{"compound": "InSn3", "space_group": "I4/mmm", "method": "RPBE", "remark": "doubtful: it includes the strain energy of another functional's geometry", "ΔH_mix from the I4/mmm end members In and Sn [meV atom⁻¹]": 0.227}